formula & case & method & shortest Si-Cu distance from the solute [Å] & Bader charge of the Si solute [e] & Voronoi volume of the Si solute [Å³] \\
\hline
silicon solute at the Σ11[11̄0](332) symmetrical tilt grain boundary in face-centered cubic copper & most stable site, one solute atom per 1.20 nm² & r2SCAN & 2.32 & 0.18 & 11.1 \\